formula; space group; theory; result
Br8 La1 Mn1 Tl2; P-1; r2SCAN+U+rVV10; "nearest-neighbour Mn–Br distance 2.44 Å; nearest-neighbour La–Br distance 2.90 Å; nearest-neighbour Tl–Br distance 3.12 Å"
Ca7 Ge2 N9 Nb1; P2_1/m; DFT-r2SCAN; "nearest-neighbour Ge–N distance 1.82 Å; nearest-neighbour Nb–N distance 1.89 Å; nearest-neighbour Ca–N distance 2.30 Å"
YMn2Si; R3m; DFT-r2SCAN; "closest Mn–Mn contact distance 2.42 Å; nearest-neighbour Mn–Si distance 2.47 Å; nearest-neighbour Y–Si distance 3.03 Å"
C24H34N2O10; P-1; r2SCAN+rVV10; "nearest-neighbour H–O distance 1.03 Å; nearest-neighbour H–N distance 1.04 Å; nearest-neighbour C–H distance 1.08 Å; nearest-neighbour C–O distance 1.22 Å; nearest-neighbour C–N distance 1.34 Å"
Ba1 Cu1 S2 Sc1 Se1; Cmcm; DFT-r2SCAN; "nearest-neighbour Cu–S distance 2.29 Å; nearest-neighbour Cu–Se distance 2.44 Å; nearest-neighbour Sc–S distance 2.66 Å; nearest-neighbour Ba–Se distance 3.21 Å"
Al2 La3 Mo1 O9; P-3m1; r2SCAN+U; "nearest-neighbour Al–O distance 1.86 Å; nearest-neighbour Mo–O distance 2.05 Å; nearest-neighbour La–O distance 2.70 Å"
thallium(I) uranate; I4/mmm; DFT-r2SCAN; "nearest-neighbour U–O distance 1.92 Å; nearest-neighbour Tl–O distance 2.88 Å"
Pt1 Sc5 Zn4; P4/mmm; DFT-r2SCAN; "nearest-neighbour Sc–Pt distance 2.84 Å; nearest-neighbour Sc–Zn distance 2.86 Å"
Y2Co2Cu; C2/c; DFT-r2SCAN; "closest Co–Co contact distance 2.41 Å; nearest-neighbour Co–Cu distance 2.50 Å; nearest-neighbour Y–Co distance 2.79 Å"
B1 Bi1 Pb1 S4; P2_1; r2SCAN+rVV10; "nearest-neighbour B–S distance 1.80 Å; nearest-neighbour Bi–S distance 2.57 Å; nearest-neighbour Pb–S distance 2.79 Å"
Fe4 Pd5 Pt1; P4/mmm; DFT-r2SCAN; "nearest-neighbour Fe–Pd distance 2.64 Å; closest Pt–Pt contact distance 2.72 Å"
KMnInF6; P-31c; r2SCAN+U; "nearest-neighbour In–F distance 2.09 Å; nearest-neighbour Mn–F distance 2.13 Å; nearest-neighbour K–F distance 2.68 Å"
Cs4 Li1 O12 Pu3; I4/m; r2SCAN+U; "nearest-neighbour Pu–O distance 1.84 Å; nearest-neighbour Li–O distance 2.50 Å; nearest-neighbour Cs–O distance 3.11 Å"
C1 Fe2 Sn2 Th2; C2/m; DFT-r2SCAN; "nearest-neighbour Fe–C distance 1.83 Å; nearest-neighbour Fe–Sn distance 2.61 Å; nearest-neighbour Th–C distance 2.73 Å"
NbCoSn half-Heusler; -; DFT-r2SCAN; "nearest-neighbour Co–Sn distance 2.57 Å; nearest-neighbour Nb–Co distance 2.57 Å"
ordered PtSe0.25S0.75; P-4m2; DFT-r2SCAN; "nearest-neighbour Pt–S distance 2.33 Å; nearest-neighbour Pt–Se distance 2.42 Å"
Ni3Fe2V(PO4)6; R3; r2SCAN+U; "nearest-neighbour P–O distance 1.48 Å; nearest-neighbour V–O distance 1.77 Å; nearest-neighbour Ni–O distance 1.93 Å; nearest-neighbour Fe–O distance 2.03 Å"
3R-niobium(IV) sulfide; R3m; r2SCAN+rVV10; nearest-neighbour Nb–S distance 2.48 Å
Cu2 In4 La1; Pnma; DFT-r2SCAN; "nearest-neighbour Cu–In distance 2.67 Å; nearest-neighbour La–In distance 3.27 Å"
Br4 La1 Tl1; C2/c; r2SCAN+rVV10; "nearest-neighbour La–Br distance 2.87 Å; nearest-neighbour Tl–Br distance 3.22 Å"
Au1 Pt5; P4/mmm; DFT-r2SCAN; "closest Pt–Pt contact distance 2.78 Å; closest Au–Au contact distance 2.80 Å"
ordered Mo2In0.5Ga0.5C; P-6m2; DFT-r2SCAN; "nearest-neighbour Mo–C distance 2.11 Å; nearest-neighbour Mo–Ga distance 2.73 Å; nearest-neighbour Mo–In distance 2.98 Å"
C14H8Mn2N2O10; P2_1/c; r2SCAN+rVV10; "nearest-neighbour H–O distance 0.98 Å; nearest-neighbour H–C distance 1.08 Å; nearest-neighbour C–O distance 1.25 Å; nearest-neighbour N–C distance 1.33 Å; closest C–C contact distance 1.38 Å; nearest-neighbour Mn–O distance 2.10 Å"
Cl8 Mn1 Sn1 Sr2; P2/m; r2SCAN+U+rVV10; "nearest-neighbour Mn–Cl distance 2.56 Å; nearest-neighbour Sn–Cl distance 2.78 Å; nearest-neighbour Sr–Cl distance 2.85 Å"